With r2SCAN+rVV10, we obtain for a surface O atom (bonded to H and 2 Hf, and to Al of the adsorbate; 0.1 Å above the adsorbate-free surface's top heavy atom; one of 2 alike) beside reacted AlCl3 (split into AlCl2 (on Hf and O) and Cl (on Hf)) on hydroxylated (001) surface of monoclinic HfO2 with 7.6 bridging OH groups per nm² (adsorbate coverage of 0.95 per nm²) (remark: other products may be lower) an oxygen–hydrogen bond length of 0.96 angstrom, an O-Hf bond length (min) of 2.25 angstrom, a distance from O to its farthest bonded Hf neighbor of 2.26 angstrom and an O–Al bond length to the adsorbate of 1.93 angstrom.